Simulation summary

Within r2SCAN meta-GGA, a $\mathrm{Mn_{N}}$ center in WN (space group Pm$\bar{3}$m, no. 221) is found to have a q$_{Bader}$(Mn) of 0.86 e, a local magnetic moment on Mn of 1.47 μ_B, a relaxation volume of 3.9 Å³ and a closest Mn-N contact of 2.00 Å. gaseous WOBr2⁻ (doublet, anion of: dibromooxotungsten) was studied in ωB97X-D3(BJ), where its tungsten–oxygen distance equals 1.685 Å, its central atom–ligand distance d(W–Br) equals 2.464 Å, its bond angle ∠(Br–W–Br) equals 129 ° and its Br–W–O angle equals 115 °.